* 4H-SiC, (As(Si)–B(Si)) defect complex, 4H polytype, charge 0, on the Si site with 4 C at 1.88 to 1.89 Å and the Si site with 4 C at 1.89 to 1.90 Å, atom: B with 4 C at 1.76 to 1.77 Å, part of the defect: HSE06 ΔSCF on r²SCAN geometries (remark: such values missed their lab check, which had only other elements) B 1s core-level shift with respect to B_Si in the -1 charge state 0.46 eV
* MgO (space group Fm-3m), B on Mg's site next to N on O's site, charge -2, atom: B with 1 N at 1.34 Å and 4 Mg at 2.50 to 2.51 Å, part of the defect: PBEsol ΔSCF on r²SCAN geometries (remark: such values missed their lab check, which had only other elements) B 1s core-level shift with respect to B_Mg in the +1 charge state -6.07 eV
* hydroxylated α-cristobalite SiO₂(101) (single silanols, 4.9 OH/nm²), B atom (in BCl; bonded to Cl, and to 2 O of the surface) of the adsorbed product of the step O-H* + O-BCl2* → (O)2BCl* + HCl (earlier: BCl3 binds at O-H and loses Cl as HCl), coverage 0.61 per nm²: HSE06 ΔSCF on r²SCAN+rVV10 geometries (remark: not checked against measurements; the product may have lower forms) XPS chemical shift of B 1s vs. B bonded to 3 Cl in BCl₃(g) -0.62 eV
* cubic BAs (space group F-43m), As on B's site next to Be on B's site, charge +1, atom: B with 4 As at 2.05 to 2.07 Å, 3.5 Å from the defect: HSE06 ΔSCF on r²SCAN geometries (remark: such values missed their lab check, which had only other elements; one k-point can split like atoms by about 0.3 eV) B 1s core-level shift (CLS) referenced to the ideal bulk crystal 0.59 eV
* zinc-blende GaAs (space group F-43m), As on Ga's site next to B on Ga's site, charge 0, atom: B with 4 As at 2.10 to 2.18 Å, part of the defect: r²SCAN ΔSCF (remark: such values missed their lab check, which had only other elements; one k-point can split like atoms by about 0.3 eV) B 1s core-level shift with respect to B_Ga in the 0 charge state -0.27 eV, initial-state term of ΔEB(B 1s) (reference: B on the Ga site, defect charge 0) -0.24 eV, final-state contribution to the B 1s core-level shift relative to B on the Ga site in charge state 0 -0.03 eV
* gaseous borazine, B atom (bonded to H and 2 N; one of 3 alike), isolated molecule: all-electron r²SCAN ΔSCF on r²SCAN+rVV10 geometries XPS chemical shift of B 1s vs. B bonded to 3 Cl in BCl₃(g) -3.84 eV